DFT results

| Formula | Case | Functional | Remark | Energy gain per atom on clustering of isolated adatoms (positive if clustering is favorable) [eV] | Energy to remove one atom from the cluster as an isolated adatom [eV] | Energy per atom relative to the bulk metal [eV] | per-atom atomisation energy of the adsorbed cluster into gas-phase atoms, leaving the clean slab [eV] | Splitting energy into 3-atom + 2-atom adsorbed clusters [eV] |
|---|---|---|---|---|---|---|---|---|
| Ag5 cluster on Ru(0001) | most stable structure located, not reacted with the substrate | r2SCAN+rVV10 | this method missed its lab check; the program warned about an electronic state | 0.17 | 0.29 | -0.01 | 3.18 | 0.39 |